First-principles data

| Crystal | Case | Functional | Remark | Average length of the bonds undergoing the stretching vibration [Å] |
|---|---|---|---|---|
| α-cristobalite SiO2(101) surface with 4.9 single silanol groups per nm² | band of the Si-O stretch of OH bonded to Si (mixed with the wag of CH2 bonded to C and Ru; motion of the slab's own bonds; the higher in wavenumber of 2 such; one mode per cell) at the reacting site after the step O-H* + Ru(EtCp)(dmpd) → O-Ru(dmpd)* + EtCpH (dmpd = 2,4-dimethylpentadienyl), 1.6 nm² supercell | rev-vdW-DF2 | the product may have lower forms | 1.635 |